Formula & Symmetry & Case & Theory & Remark & Static dielectric constant κ \\
\hline
Ca4AsP11 & P1 & - & PBEsol & doubtful & 22.0 \\
Cs$_{2}$Rb$_{2}$Mg$_{3}$CdP$_{4}$ & Fmm2 & - & PBEsol & doubtful & 12.3 \\
Mg$_{2}$ZnCdTe$_{4}$ & Pm & +2.4% (001) biaxial strain & r²SCAN & - & 9.2 \\
Al$_{2}$SnSe & I-42d & using the Al$_{2}$SnTe cell parameters & r²SCAN & doubtful & 17.1 \\